Within HSE06 ΔSCF on r2SCAN+rVV10 geometries, a surface Si atom (bonded to 3 Si, and to Cl of the adsorbate; 1.6 Å below the adsorbate-free surface's top heavy atom) beside reacted BCl3 (split into BCl2HO (with OH from the slab, with no bond to the surface) and Cl (on Si)) on (OH + H)/Si(100)-(2×1) (one pair per dimer, all OH on one side of the row) (adsorbed at an areal density of 0.85/nm²) (remark: its lab check passed, but had no case like this; other products may be lower) is found to have a core-level Si 2p3/2 binding energy (from the vacuum level of the adsorbate-free surface, calibrated to one measured line) of 104.76 eV and a core-level Si 2p3/2 binding-energy shift (relative to the substrate's own line) of 1.08 eV.